compound	space group	case	functional	K0 [GPa]
TiV2Co	Immm	-	MACE-MPA-0 (machine-learned potential)	163
rhombohedral GaAl2B2As5	R3m, no. 160	-	PET-OMat-S (machine-learned potential)	79
InGa2Al4N7	R3m	-	PET-MAD-S 1.6 (machine-learned potential)	186
monoclinic ordered Ga0.625Al0.375P0.75As0.25	Cm, no. 8	-	PET-OMat-S (machine-learned potential)	74
monoclinic NaGaP	C2/m, no. 12	-	PET-OMat-S (machine-learned potential)	37
rhombohedral Sr2PI	R-3m, no. 166	in the unit cell of Sr2AsI	r2SCAN	26
cubic Si3Bi4	P-43m, no. 215	-	r2SCAN	42
monoclinic V2ReS6	Cm, no. 8	in the unit cell of Ta2ReS6	r²SCAN+D3(BJ)	34